Simulation summary

1. HfO2: the (−111) surface of monoclinic HfO2 with 3 F, 1 O and 2 H added, structure ee7ed0: PBEsol net change in energy since the start -0.29 eV
2. SiO2: α-quartz with 2 C, 1 N and 1 H added, and 2 Si removed, structure ff522c: PBEsol net change in energy since the start -0.35 eV
3. Ge: the Ge(001) surface with 3 O and 2 H added, structure cf6257: PBEsol net change in energy since the start 0.17 eV
4. In2O3: In2O3 with 3 O removed, in charge state +2, structure 8f586b: PBEsol net change in energy since the start -0.02 eV
5. Si: the Si(001) surface with 1 Ge and 3 H added, structure 746e4f: PBEsol net change in energy since the start -0.25 eV
6. GaN: GaN with 2 C and 1 Si added, and 1 Ga and 1 N removed, in charge state +2, structure 9b0b93: r²SCAN net change in energy since the start -1.01 eV
7. SiC: 4H-SiC with 1 N added, and 1 C and 1 Si removed, in charge state −1, structure 611c99: PBEsol net change in energy since the start -0.30 eV
8. C: diamond with 1 B and 1 S added, and 4 C removed, structure 5e2a8c: PBEsol net change in energy since the start -0.50 eV